Relaxed structures from a DFT study of Ti on Si's site next to interstitial N in SiC (P63mc); 4H polytype, on the Si site with 4 C at 1.88 to 1.89 Å and the C site with 4 Si at 1.88 to 1.90 Å

They can include metastable forms, forms that only their symmetry keeps from distorting, and reference structures, such as a clean host or a free molecule. Many lattices were held, and may come from another functional. Learned potentials proposed many of the starting structures, and made any amorphous part.

A supercell with the defect (80 C, 1 N, 79 Si and 1 Ti atoms, charge -1), relaxed in r2SCAN:
161
Lattice="-6.1558 10.6622 0 7.6948 -2.6655 -10.0772 -12.3116 -5.3311 0" pbc="T T T"
Si -4.614 -7.995 -10.076
Si -3.092 -5.33 -10.072
Si -0.011 -5.326 -10.054
Si 1.542 -2.665 -10.066
Si 4.623 -2.666 -10.072
Si -6.161 -0.015 -10.073
Si -7.698 2.662 -10.062
Si -4.618 2.65 -10.055
Si -1.536 2.665 -10.067
Si -3.08 5.327 -10.075
Si 0.006 5.334 -10.069
C -4.518 -2.608 -8.375
C -6.164 -5.346 -8.269
C -7.711 -2.665 -8.268
C -3.091 -5.334 -8.191
C 1.549 -2.658 -8.18
C 4.623 -2.657 -8.184
C -1.515 -2.65 -8.2
C -9.226 -0.007 -8.185
C -6.166 -0.009 -8.193
C -3.053 0.012 -8.201
C 0.012 0.006 -8.191
C 3.084 0.002 -8.188
C -10.774 2.676 -8.184
C -7.7 2.662 -8.18
C -4.621 2.658 -8.171
C -1.528 2.67 -8.182
C 1.548 2.667 -8.193
C -6.164 5.333 -8.169
C -3.078 5.331 -8.182
C 0.007 5.333 -8.183
Si -6.085 -3.515 -7.918
Si -4.637 -6.193 -7.553
Si -3.061 -3.547 -7.59
Si 0.008 -3.546 -7.552
Si -7.683 -0.919 -7.555
Si -4.603 -0.878 -7.592
Si -1.529 -0.883 -7.558
Si 1.546 -0.884 -7.554
Si 4.626 -0.876 -7.557
Si -9.237 1.775 -7.554
Si -3.07 1.779 -7.555
Si 0.007 1.78 -7.557
Si 3.093 1.779 -7.561
Si -4.621 4.44 -7.553
Si -1.536 4.446 -7.558
Si 1.544 4.441 -7.558
Si -3.072 7.109 -7.556
Si 0.003 7.113 -7.558
Si -6.163 1.767 -7.548
Si -7.707 4.442 -7.547
N -5.713 -3.308 -6.349
C -7.712 -6.255 -5.657
C -9.274 -3.551 -5.66
C -2.915 -3.612 -5.729
C -10.773 -0.89 -5.665
C -7.692 -0.921 -5.653
C -1.526 -0.881 -5.663
C 1.543 -0.886 -5.662
C -4.59 -0.72 -5.733
C -12.309 1.779 -5.665
C -9.24 1.774 -5.659
C -6.175 1.782 -5.657
C -3.062 1.807 -5.663
C -0.01 1.78 -5.664
C -7.698 4.425 -5.657
C -4.622 4.437 -5.662
C -10.799 4.462 -5.651
C -1.534 4.453 -5.666
C -6.117 7.112 -5.658
C -3.074 7.096 -5.663
C -6.355 -3.67 -5.177
Ti -4.571 -2.639 -5.085
Si -9.233 -5.331 -5.037
Si -1.498 -2.666 -5.041
Si -12.307 0.005 -5.048
Si -9.228 -0.009 -5.042
Si -6.15 0 -5.047
Si -3.062 0.033 -5.047
Si 0.007 0.003 -5.042
Si -10.776 2.677 -5.042
Si -7.699 2.663 -5.036
Si -4.624 2.659 -5.046
Si -1.538 2.679 -5.047
Si 1.52 2.665 -5.041
Si -9.23 5.338 -5.046
Si -6.16 5.33 -5.045
Si -3.083 5.324 -5.049
Si -4.598 7.999 -5.041
Si -1.545 7.978 -5.042
Si -6.203 -5.428 -4.891
Si -7.802 -2.659 -4.894
C -10.781 -2.667 -3.151
C -12.307 0.002 -3.163
C -9.228 -0.007 -3.156
C -3.077 -0.004 -3.153
C 0.004 -0.002 -3.155
C -13.854 2.656 -3.151
C -10.774 2.672 -3.157
C -4.626 2.656 -3.158
C -1.544 2.663 -3.163
C -6.164 5.328 -3.157
C -3.087 5.324 -3.165
C -4.614 7.999 -3.155
C -9.235 -5.333 -3.143
C -6.156 -0.014 -3.149
C -7.699 2.662 -3.148
C -9.244 5.337 -3.148
C -7.69 7.999 -3.145
C -7.757 -2.655 -3.031
C -4.624 -2.672 -2.986
C -12.332 5.269 -3.028
Si -10.752 0.9 -2.553
Si -7.707 -4.452 -2.469
Si -10.774 -4.443 -2.518
Si -12.316 -1.783 -2.541
Si -9.266 -1.767 -2.467
Si -6.163 -1.794 -2.482
Si -3.083 -1.784 -2.491
Si -13.858 0.883 -2.543
Si -7.688 0.883 -2.522
Si -4.619 0.876 -2.523
Si -1.54 0.878 -2.536
Si -15.388 3.55 -2.517
Si -12.317 3.517 -2.467
Si -3.087 3.545 -2.541
Si -9.234 3.56 -2.522
Si -6.159 3.551 -2.525
Si -10.789 6.218 -2.481
Si -7.703 6.222 -2.521
Si -4.626 6.221 -2.538
Si -6.154 8.884 -2.518
C -12.311 -1.779 -0.661
C -13.852 0.886 -0.662
C -10.728 0.913 -0.688
C -3.084 3.548 -0.655
C -4.63 6.228 -0.653
C -10.771 -4.442 -0.623
C -9.255 -1.766 -0.587
C -6.171 -1.77 -0.584
C -7.682 0.891 -0.628
C -4.612 0.884 -0.623
C -1.535 0.874 -0.65
C -12.311 3.526 -0.587
C -15.387 3.553 -0.623
C -9.224 3.561 -0.627
C -6.151 3.555 -0.628
C -13.855 6.215 -0.584
C -10.773 6.2 -0.584
C -7.695 6.223 -0.623
C -9.219 8.89 -0.595
C -6.149 8.887 -0.621
Si -12.259 0.029 -0.114
Si -1.541 2.644 -0.06
Si -3.098 5.336 -0.061
Si -9.224 0.014 -0.001
Si -16.925 2.665 0
Si -10.755 2.665 -0.002
Si -7.689 2.667 -0.003
Si -4.615 2.663 -0.005
Si -6.157 5.333 -0.006
